Calculated properties

1. am-In2O3, O atom (bonded to 4 In; 2.73 Å from the defect) at an O vacancy holding two H (charge 0; as two H on metals; the missing O was bonded to 4 In; nearest metals In at 2.0 Å, In at 2.1 Å, In at 2.9 Å, In at 3.2 Å and In at 3.6 Å): r²SCAN (remark: not checked against measurements; a learned potential made the glass; the structure isn't a minimum in HSE06; with the core hole its sign may differ) initial-state chemical shift of the O 1s binding energy from its mean in the defect-free film 0.49 eV, initial-state ΔBE(O 1s) vs. the same atom without the defect -0.02 eV